* m-hafnia, Nᵢ–Nᵢ center, charge +1, spin 1/2, about C1 symmetry: HSE06 (remark: this charge is never the stable one) net spin on all the Hf atoms 0.04 electrons, net spin on all the N atoms 0.67 electrons, net spin on all the O atoms 0.29 electrons